MgHg2Zn2Te5 (I-4m2), (100) surface plane, 8.9 Å film / PET-OMat-S (machine-learned potential) / E_surf 0.17 J/m^2
MgMnRhPt (F-43m), (110) surface plane, 8.6 Å film / DFT-HSE06 / magnetization M 1.23 μ_B/atom